First-principles data

Sc$_3$AsTe$_3$ in P6$_3$/m by r²SCAN+rVV10 → As quadrupolar coupling magnitude 33.7 MHz, highest pure quadrupole resonance frequency of arsenic 16.9 MHz, V$_{zz}$ at the Te nucleus -6.32 ×10²¹ V/m², asymmetry parameter η of the Te EFG tensor 0.84
Dion–Jacobson phase CsSr$_2$Nb$_3$O$_{10}$ by HSE06 → calculated band gap 2.89 eV